Calculated properties

TaNbC₂ in Pmmn, #59 | WC (remark: doubtful: it includes the strain energy of another functional's geometry) | ΔHf -0.66 eV per atom